DFT results

glassy InGaZnO$_{4}$, O atom (bonded to 1 In and 2 Ga; to 1 In, 1 Ga and 1 Zn without the defect; 2.82 Å from the defect) at interstitial H (charge -1; as H on metal; nearest metals Zn at 1.7 Å, In at 2.1 Å, Zn at 2.9 Å, Ga at 3.0 Å and In at 3.2 Å)
functional: HSE06 on r²SCAN geometries
remark: such values missed their lab check; a learned potential made the glass; usually not the lowest form at this charge; includes a lasting rearrangement of the glass
¹⁷O NMR quadrupolar coupling parameter C_Q: 4.45 MHz

amorphous In-Ga-Zn-O (In:Ga:Zn = 1:1:4), O atom (bonded to 1 Ga and 2 Zn; 3.11 Å from the defect) at interstitial H (charge -1; as a hydroxyl; nearest metals Zn at 2.2 Å, Zn at 2.4 Å, Zn at 2.4 Å, Ga at 2.6 Å and In at 2.9 Å)
functional: HSE06 on r²SCAN geometries
remark: such values missed their lab check; a learned potential made the glass; it may ionize in a larger cell; metals trap two of the electrons, and in HSE06 such forms are almost never as stable as charge +1
¹⁷O NMR quadrupolar coupling parameter C_Q: 4.23 MHz

C (space group No. 227), interstitial Fe, 1 × 10²⁰ cm⁻³ defects in the -1 charge state, 1 unpaired electron each, excluding scattering by free carriers
functional: r²SCAN + T-matrix and Boltzmann transport
remark: this method missed its lab check on dopants that give free carriers; leaves out scattering by the defect's spin or reorientation; rough, as its spin state depends on the k-points
lattice thermal conductivity at 300 K with defect scattering from force-constant changes only (defect mass neglected): 295 W/mK

W(110) (clean surface), reaction HfCl4 → HfCl3* + Cl* at a full inhibitor layer of butanoic acid (bound by nPrCOOH → C4H7O* + O* + ½ H2; 4.0 per nm²), 1.48 nm² surface unit cell, gas-phase pressure of 10 Pa
functional: transition-state theory on optB88-vdW//r²SCAN+rVV10
remark: not checked against measurements; a lower path may exist; from a constrained structure, not a true saddle; the inhibitors move aside, over an unknown barrier; the top may be a constrained point on the way into the layer; with estimated vibrations
Arrhenius activation energy for reaction from the adsorbed state (250 °C): 0.42 eV
log10[k(250 °C)/s⁻¹] for the adsorbed precursor state reacting: 9.3
log10 of the rate constant of the reverse reaction in s⁻¹ at 250 °C: 11.6
log₁₀ of the forward reaction rate per surface site (s⁻¹) at 250 °C, back reaction ignored: 4.1

reaction Rh(EtCp)(cod)(g) + 0.9911 chd(g) → Rh(s) + 2.743 cyclo[C(CHCH3)CHCHCHCH](g) + 1.746 CH4(g), chd: 1,3-cyclohexadiene, cod: 1,5-cyclooctadiene
functional: optB88-vdW//rev-vdW-DF2
remark: this method missed its lab check, putting depositions too far uphill
electronic energy change of the reaction, ΔE: 1.10 eV
Gibbs reaction energy at 200 °C, all gases at 1 bar each: -1.47 eV
Gibbs reaction energy at 300 °C, all gases at 1 bar each: -1.95 eV
Gibbs reaction energy at 400 °C, all gases at 1 bar each: -2.43 eV

gas-phase reaction Si(CH3)3(N(CH3)2) + SiF(OH)(OSiH3)2 → Si(CH3)3(OSiF(OSiH3)2) + HN(CH3)2, second reactant: a molecular model of a silanol beside a fluoride; surface modeled: silica
functional: transition-state theory with Eckart tunneling on ωB97M-V//ωB97X-D3(BJ)
remark: not checked against measurements
log10 of the high-pressure-limit rate constant (cm³ molecule⁻¹ s⁻¹) at 100 °C: -20.5
log10 of the high-pressure-limit rate constant (cm³ molecule⁻¹ s⁻¹) at 200 °C: -19.9
log10 of the high-pressure-limit rate constant (cm³ molecule⁻¹ s⁻¹) at 300 °C: -19.5
log10 of the high-pressure-limit rate constant (cm³ molecule⁻¹ s⁻¹) at 400 °C: -19.3

PtSi (space group Pnma), randomly placed Pt atoms on Si sites, 6.0 per 100 lattice sites, or 12% of the Si sites
functional: r²SCAN on PBEsol geometries
remark: the perfect host distorts too; a cell changed shape, which a film might not allow
electronic density of states at the Fermi energy, N(E$_{F}$): 0.27 states/(eV atom)

decomposition of surface-bound HCOOH to surface-bound COOH and H on Mo(110) with 5.3 coadsorbed Cl atoms per nm², surface cell area 1.12 nm²
functional: harmonic transition-state theory on rev-vdW-DF2
remark: this method missed its lab check on clean surfaces' barriers; the barrier may be too high, as the path starts above the reactants' lowest state; the layer rearranges into a higher form than its reference, and a lower one may exist
log10 of the reverse reaction rate per site in s⁻¹ at unit coverages and 300 °C: 4.7